The reaction O-[C4H12NSi]* + Ti(NMe2)4 → O-Ti(NMe2)3* + [C4H12NSi]NMe2 (Ti(NMe2)4 = tetrakis(dimethylamido)titanium) at a full inhibitor layer of bis(dimethylamino)dimethylsilane (bound by SiMe2(NMe2)2 + H* → SiC4H12N* + C2H7N; 2.1 per nm²), less one molecule per cell, on a-SiO2 with a surface OH coverage of 4.1 per nm² (at a gas pressure of 10 Pa, in a 1.45 nm² simulation cell) was studied in transition-state theory on ωB97M-V//r2SCAN+rVV10 (remark: not checked against measurements; a higher saddle may lie on the way; an unconfirmed saddle; one patch of a glass that a learned potential made; the reference layer relaxed to a lower form; the slab has a lower form; with estimated vibrations), where its log10 of the surface reaction rate constant relative to the adsorbed state, k in s⁻¹, T = 250 °C equals -2.1.
dissociative electron attachment to gas-phase Zr(SH)4 yielding rearranged Zr(SH)3⁻ and SH was studied in B2GP-PLYP-D3(BJ)//ωB97X-D3(BJ) (remark: not checked against measurements), where its thermodynamic threshold (T = 0 K) equals 0.50 eV.